First-principles data

trigonal ZrTe2 in P-3m1, No. 164, neutral interstitial Zr, under -0.75% of biaxial strain in the (0001) plane, 27-atom cell
functional: DFT (LDA)
density of states within about 0.4 eV of the Fermi level: 0.411 states/eV per atom